r2SCAN meta-GGA run on amorphous In-Ga-Zn oxide (In:Ga:Zn = 1:1:2), O atom (bonded to 2 In and 1 Ga; to 2 In, 1 Ga and 1 Zn without the defect; 3.33 Å from the defect) at an O vacancy holding one H (charge -1; as H on metal; the missing O was bonded to 1 In, 1 Ga and 2 Zn; nearest metals Zn at 1.9 Å, Zn at 1.9 Å, In at 2.5 Å, Ga at 2.9 Å and In at 3.4 Å) (remark: not checked against measurements; a learned potential made the glass; it may ionize in a larger cell; metals trap two of the electrons, and in HSE06 such forms are almost never as stable as charge +1; includes a lasting rearrangement of the glass; without the cell's charged background, about 0.2 eV higher per unit of positive charge; with the core hole its sign may differ) finished: initial-state O 1s binding-energy shift (relative to its element's mean in the defect-free film) = -0.07 eV, initial-state O 1s binding-energy shift (relative to the same atom without the defect) = -0.26 eV
r2SCAN meta-GGA run on InGaZnO4 (amorphous, quench rate = 3 K/ps), O atom (bonded to 1 In, 1 Ga and 1 Zn; 3.88 Å from the defect) at an O vacancy holding one H (charge -1; as H on metal; the missing O was bonded to 2 In and 1 Zn; nearest metals In at 1.8 Å, In at 1.8 Å, Zn at 2.0 Å, Ga at 3.0 Å and Ga at 3.4 Å) (remark: not checked against measurements; a learned potential made the glass; metals trap two of the electrons, and in HSE06 such forms are almost never as stable as charge +1; without the cell's charged background, about 0.2 eV higher per unit of positive charge; with the core hole its sign may differ) finished: initial-state O 1s binding-energy shift (relative to its element's mean in the defect-free film) = 0.12 eV, initial-state O 1s binding-energy shift (relative to the same atom without the defect) = 0.22 eV
r2SCAN meta-GGA run on amorphous ternary oxide containing indium and gallium in a mole ratio of 3 to 1, O atom (bonded to 4 In; 2.66 Å from the defect) at an O vacancy (charge +2; the missing O was bonded to 3 In; nearest metals In at 2.2 Å, In at 2.3 Å, In at 2.3 Å, In at 3.6 Å and In at 3.6 Å) (remark: not checked against measurements; a learned potential made the glass; without the cell's charged background, about 0.2 eV higher per unit of positive charge; with the core hole its sign may differ) finished: initial-state O 1s binding-energy shift (relative to its element's mean in the defect-free film) = 0.95 eV, initial-state O 1s binding-energy shift (relative to the same atom without the defect) = 0.73 eV
r2SCAN meta-GGA run on amorphous 3:1:1 indium-gallium-zinc oxide, O atom (bonded to 2 In and 2 Zn; to 2 In and 1 Zn without the defect; 2.55 Å from the defect) at an O vacancy holding one H (charge +1; as H on metal; the missing O was bonded to 1 In and 3 Zn; nearest metals Zn at 2.0 Å, Zn at 2.1 Å, Zn at 2.4 Å, In at 2.5 Å and In at 3.0 Å) (remark: not checked against measurements; a learned potential made the glass; without the cell's charged background, about 0.2 eV higher per unit of positive charge; with the core hole its sign may differ) finished: initial-state O 1s binding-energy shift (relative to its element's mean in the defect-free film) = 0.27 eV, initial-state O 1s binding-energy shift (relative to the same atom without the defect) = 0.69 eV
r2SCAN meta-GGA run on amorphous 5:1:3 indium-gallium-zinc oxide, O atom (bonded to 1 In and 3 Zn; 3.77 Å from the defect) at an O vacancy holding one H (charge +1; as H on metal; the missing O was bonded to 2 In, 1 Ga and 1 Zn; nearest metals Ga at 2.0 Å, In at 2.3 Å, In at 2.5 Å, Zn at 2.5 Å and In at 3.4 Å) (remark: not checked against measurements; a learned potential made the glass; without the cell's charged background, about 0.2 eV higher per unit of positive charge; with the core hole its sign may differ) finished: initial-state O 1s binding-energy shift (relative to its element's mean in the defect-free film) = -0.01 eV, initial-state O 1s binding-energy shift (relative to the same atom without the defect) = -0.12 eV
r2SCAN meta-GGA run on amorphous In2O3, O atom (bonded to 3 In; 2.67 Å from the defect) at interstitial H (charge -1; as H on metal; nearest metals In at 1.8 Å, In at 2.2 Å, In at 2.8 Å, In at 3.4 Å and In at 3.5 Å) (remark: not checked against measurements; a learned potential made the glass; usually not the lowest form at this charge; without the cell's charged background, about 0.2 eV higher per unit of positive charge; with the core hole its sign may differ) finished: initial-state O 1s binding-energy shift (relative to its element's mean in the defect-free film) = -0.23 eV, initial-state O 1s binding-energy shift (relative to the same atom without the defect) = -0.12 eV
r2SCAN meta-GGA run on amorphous 2:1:2 indium-gallium-zinc oxide, O atom (bonded to 1 In, 1 Ga and 1 Zn; to 2 In, 1 Ga and 1 Zn without the defect; 2.32 Å from the defect) at an O vacancy (charge 0; the missing O was bonded to 1 In and 2 Ga; nearest metals Ga at 1.2 Å, In at 1.9 Å, Ga at 2.1 Å, Ga at 3.3 Å and Zn at 3.4 Å) (remark: not checked against measurements; a learned potential made the glass; it may ionize in a larger cell; with the core hole its sign may differ) finished: initial-state O 1s binding-energy shift (relative to its element's mean in the defect-free film) = -0.16 eV, initial-state O 1s binding-energy shift (relative to the same atom without the defect) = 0.00 eV
r2SCAN meta-GGA run on amorphous ternary oxide containing indium and zinc in a mole ratio of 5 to 1, O atom (bonded to 1 In and 3 Zn; 3.64 Å from the defect) at interstitial H (charge +1; as a hydroxyl; nearest metals Zn at 2.6 Å, In at 2.7 Å, Zn at 2.8 Å, In at 2.9 Å and In at 3.2 Å) (remark: not checked against measurements; a learned potential made the glass; without the cell's charged background, about 0.2 eV higher per unit of positive charge; with the core hole its sign may differ) finished: initial-state O 1s binding-energy shift (relative to its element's mean in the defect-free film) = -0.10 eV, initial-state O 1s binding-energy shift (relative to the same atom without the defect) = 0.17 eV
r2SCAN meta-GGA run on amorphous 1:3:2 indium-gallium-zinc oxide, O atom (bonded to 2 Ga and 1 Zn; 2.96 Å from the defect) at an O vacancy holding one H (charge +1; as H on metal; the missing O was bonded to 1 Ga and 3 Zn; nearest metals Ga at 1.7 Å, Zn at 2.1 Å, Zn at 2.1 Å, Zn at 2.3 Å and Ga at 3.0 Å) (remark: not checked against measurements; a learned potential made the glass; without the cell's charged background, about 0.2 eV higher per unit of positive charge; with the core hole its sign may differ) finished: initial-state O 1s binding-energy shift (relative to its element's mean in the defect-free film) = 0.41 eV, initial-state O 1s binding-energy shift (relative to the same atom without the defect) = 0.32 eV
r2SCAN meta-GGA run on amorphous In-Ga-Zn oxide (In:Ga:Zn = 3:1:2), O atom (bonded to 2 In and 1 Ga; 1.83 Å from the defect) at interstitial H (charge +1; as a hydroxyl; nearest metals Zn at 2.4 Å, In at 2.7 Å, In at 2.7 Å, In at 2.7 Å and Ga at 3.4 Å) (remark: not checked against measurements; a learned potential made the glass; without the cell's charged background, about 0.2 eV higher per unit of positive charge; with the core hole its sign may differ) finished: initial-state O 1s binding-energy shift (relative to its element's mean in the defect-free film) = 0.23 eV, initial-state O 1s binding-energy shift (relative to the same atom without the defect) = 0.34 eV
r2SCAN meta-GGA run on amorphous ternary oxide containing indium and gallium in a mole ratio of 1 to 1, O atom (bonded to 3 Ga; 2.69 Å from the defect) at an O vacancy holding one H (charge -1; as H on metal; the missing O was bonded to 1 In and 2 Ga; nearest metals Ga at 1.9 Å, Ga at 2.0 Å, In at 2.2 Å, In at 3.1 Å and Ga at 3.2 Å) (remark: not checked against measurements; a learned potential made the glass; it may ionize in a larger cell; metals trap two of the electrons, and in HSE06 such forms are almost never as stable as charge +1; without the cell's charged background, about 0.2 eV higher per unit of positive charge; with the core hole its sign may differ) finished: initial-state O 1s binding-energy shift (relative to its element's mean in the defect-free film) = -0.19 eV, initial-state O 1s binding-energy shift (relative to the same atom without the defect) = 0.04 eV
r2SCAN meta-GGA run on amorphous 4:1:1 indium-gallium-zinc oxide, O atom (bonded to 1 In, 1 Ga and 1 Zn; 3.00 Å from the defect) at interstitial H (charge -1; as H on metal; nearest metals Zn at 1.7 Å, Ga at 1.7 Å, Zn at 2.3 Å, Zn at 2.7 Å and Ga at 3.1 Å) (remark: not checked against measurements; a learned potential made the glass; usually not the lowest form at this charge; without the cell's charged background, about 0.2 eV higher per unit of positive charge; with the core hole its sign may differ) finished: initial-state O 1s binding-energy shift (relative to its element's mean in the defect-free film) = -0.05 eV, initial-state O 1s binding-energy shift (relative to the same atom without the defect) = 0.02 eV